{"formula": "zircon-type GdVO4", "case": "As replacing O, substitution level 1/24", "xc": "PBEsol+DMFT", "largest lasting moment of a d shell in the paramagnet [μB]": 0.257, "largest instantaneous moment of a d shell [μB]": 1.562}
{"formula": "BaMnCO3F2", "sg": "P6_3/m, hexagonal", "case": "N replacing O, substitution level 1/18", "xc": "PBEsol+DMFT", "largest lasting moment of a d shell in the paramagnet [μB]": 4.879, "largest instantaneous moment of a d shell [μB]": 4.891}